Simulation summary

Task: estimate the DFT-LDA result for cubic Mg3SnO (magnesium tin oxide) (Pm-3m).
Answer: volume 15.8 A^3/atom